Q: What does ωB97M-V/SMD//B3LYP-D4 give for the transition state in the aqueous cleavage of the Ge-Si bond of Ge(OH)-Si at a corner of a ten-atom cage cut from silicon and capped with H, as on a (111) face, with Si elsewhere (a cluster model of SiGe) by HF (3 further explicit waters, etchant at 1 mol/L, direct path with no adduct; at this point: Ge-F forms, Ge-Si breaks and 4 H transfers)?
A: The Wiberg bond order between the central Ge and the leaving Si is 0.04, the IAO charge on the central Ge atom is 0.88 e, the IAO-derived partial atomic charge on the Si being displaced is -0.24 e and the Wiberg index of the developing Ge···F bond is 0.60.

Q: What does ωB97M-V/SMD//B3LYP-D4 give for the 2nd TS for Ge-Si cleavage with OH⁻(aq) as the etching species and the Ge(SiH3)(OH)2-SiH3 cluster standing in for SiGe (no further explicit waters, etchant at 1 mol/L, associative path; at this point: Ge-Si breaks)?
A: The Wiberg bond order between the central Ge and the leaving Si is 0.07, the IAO charge on the central Ge atom is 1.31 e and the IAO-derived partial atomic charge on the Si being displaced is -0.31 e.

Q: What does ωB97M-V/SMD//B3LYP-D4 give for the first intermediate in the aqueous oxidation of the Ge-Si bond of GeH(OH)2-SiH3 (a cluster model of SiGe) by H2O2 with F⁻ (3 further explicit waters, etchant at 1 mol/L, its parts already together, multistep oxidation; at this point: with the bond whole)?
A: The Wiberg bond order between the central Ge and the leaving Si is 0.54, the IAO charge on the central Ge atom is 0.67 e and the IAO-derived partial atomic charge on the Si being displaced is 0.86 e.

Task: estimate the ωB97M-V/SMD//B3LYP-D4 result for the intermediate in the aqueous oxidation of the Ge-Si bond of GeH(SiH3)2-SiH3 (a cluster model of SiGe) by H2O2 with F⁻ (3 further explicit waters, etchant at 1 mol/L, its parts already together, multistep oxidation; at this point: with the bond whole).
Answer: Wiberg bond order between the central Ge and the leaving Si 0.67, IAO charge on the central Ge atom -0.27 e and IAO-derived partial atomic charge on the Si being displaced 0.78 e